DFT results

monoclinic HfO<sub>2</sub>(-111) hydroxylated to 2.3 bridged and 2.3 terminal OH groups/nm², surface Hf atom (bonded to 6 O, and to N of the adsorbate; 1.7 Å below the adsorbate-free surface's top heavy atom; one of 2 alike) beside the adsorbed product of the step O-H* + Hf(NEt2)4 → O-Hf(NEt2)3* + HNEt2, coverage 0.76 per nm² by r2SCAN on r2SCAN+rVV10 geometries (remark: the product may have lower forms) → Hf Bader charge (ground state) 2.65 e, net Bader charge of the core-ionized hafnium atom, core-hole charge included 2.76 e, peak-to-peak variation of the initial-state hafnium 4f7/2 shift among like atoms 0.11 eV